Simulation summary

When Cu2InAlSe4 (space group I-4) is calculated with AMSET without the carriers' screening of phonons (r²SCAN's bands fitted to HSE06's, with spin-orbit coupling), the AMSET thermopower at n = 10¹⁹ cm⁻³ and T = 900 K is -204 μV K⁻¹, the polar optical phonon scattering rate of electrons in the pure crystal at 900 K is 64.4 per ps and the ratio of POP to total scattering rate for electrons in the pristine crystal at T = 900 K is 93 %.
When YNbO2(SeO3)2 (space group P21/c, No. 14) is calculated with AMSET without the carriers' screening of phonons (r²SCAN's bands fitted to HSE06's, with spin-orbit coupling), the AMSET thermopower at n = 10¹⁹ cm⁻³ and T = 900 K is -554 μV K⁻¹, the polar optical phonon scattering rate of electrons in the pure crystal at 900 K is 637.4 per ps and the ratio of POP to total scattering rate for electrons in the pristine crystal at T = 900 K is 71 %.
When Cu2ZnGeTeS3 (space group Cm, No. 8) is calculated with AMSET without the carriers' screening of phonons (r²SCAN's bands fitted to HSE06's, with spin-orbit coupling), the AMSET thermopower at n = 10¹⁹ cm⁻³ and T = 900 K is -340 μV K⁻¹, the polar optical phonon scattering rate of electrons in the pure crystal at 900 K is 69.5 per ps and the ratio of POP to total scattering rate for electrons in the pristine crystal at T = 900 K is 84 %.
We ran AMSET without the carriers' screening of phonons (r²SCAN's bands fitted to HSE06's, with spin-orbit coupling) on ordered chalcopyrite ZnSnP2 and found that its AMSET thermopower at n = 10¹⁹ cm⁻³ and T = 900 K is -489 μV K⁻¹, its polar optical phonon scattering rate of electrons in the pure crystal at 900 K is 49.9 per ps, its ratio of POP to total scattering rate for electrons in the pristine crystal at T = 900 K is 80 % and its n-type electrical conductivity from AMSET at a carrier density of 10¹⁹ cm⁻³ and T = 900 K is 86 S/cm.
We ran AMSET, without screening, in r²SCAN with spin-orbit coupling on MgGeAs2 (space group I-42d) (temperature: 900, carriers: electrons, doping: 19) and found that its AMSET thermopower at n = 10¹⁹ cm⁻³ and T = 900 K is -399 μV K⁻¹.
When CdBe2Se3 (space group Cmc21, No. 36) (temperature: 900, bands: hse06, carriers: electrons, doping: 19) is calculated with AMSET without the carriers' screening of phonons (r²SCAN's bands fitted to HSE06's, with spin-orbit coupling), the AMSET thermopower at n = 10¹⁹ cm⁻³ and T = 900 K is -287 μV K⁻¹, the maximum n-type power factor at 900 K (AMSET) is 4.1 μW/(cm K²), the peak n-type thermoelectric power factor S²σ at 900 K along the most favorable axis, from AMSET is 5.2 μW/(cm K²), the thermoelectric power factor (PF) anisotropy ratio, best/worst axis, with electron doping optimised for the best axis (AMSET, T = 900 K) is 2.1 and the peak n-type ZT at 900 K with an assumed lattice thermal conductivity is 0.30.
When MgHgTe2 (space group I-42d) (temperature: 900, bands: hse06, carriers: electrons, doping: 19) is calculated with AMSET without the carriers' screening of phonons (r²SCAN's bands fitted to HSE06's, with spin-orbit coupling), the AMSET thermopower at n = 10¹⁹ cm⁻³ and T = 900 K is -190 μV K⁻¹, the maximum n-type power factor at 900 K (AMSET) is 3.2 μW/(cm K²), the peak n-type thermoelectric power factor S²σ at 900 K along the most favorable axis, from AMSET is 3.4 μW/(cm K²), the thermoelectric power factor (PF) anisotropy ratio, best/worst axis, with electron doping optimised for the best axis (AMSET, T = 900 K) is 1.1 and the peak n-type ZT at 900 K with an assumed lattice thermal conductivity is 0.25.
When ZnIn2GeN4 (space group Pmn21, No. 31) (temperature: 900, bands: hse06, carriers: electrons, doping: 19) is calculated with AMSET without the carriers' screening of phonons (r²SCAN's bands fitted to HSE06's, with spin-orbit coupling), the AMSET thermopower at n = 10¹⁹ cm⁻³ and T = 900 K is -195 μV K⁻¹, the maximum n-type power factor at 900 K (AMSET) is 5.1 μW/(cm K²), the peak n-type thermoelectric power factor S²σ at 900 K along the most favorable axis, from AMSET is 5.3 μW/(cm K²), the thermoelectric power factor (PF) anisotropy ratio, best/worst axis, with electron doping optimised for the best axis (AMSET, T = 900 K) is 1.0 and the peak n-type ZT at 900 K with an assumed lattice thermal conductivity is 0.35.